Calculated properties

Crystal; Space group; System; Theory; E_vac − E_CBM [eV]
CrGaO₆Te; P4₂nm, no. 102; (110)-oriented surface, 3 O termination above Ga₂Cr₂Te₂O₆, from the bulk band edges; r2SCAN+U; 5.14
Cu₂O₄W; P1̄, no. 2; (001)-oriented surface, half a plane of Cu termination above CuO, from the bulk band edges; r2SCAN; 4.02
AuInSe₂; I4̄2m, no. 121; (103)-oriented surface, Se termination above In, from the bulk band edges; HSE06; 4.00
MgZnSi2As4; I-4; (101) surface, ending in half a plane of As over Mg, from the bulk band edges; HSE06; 3.04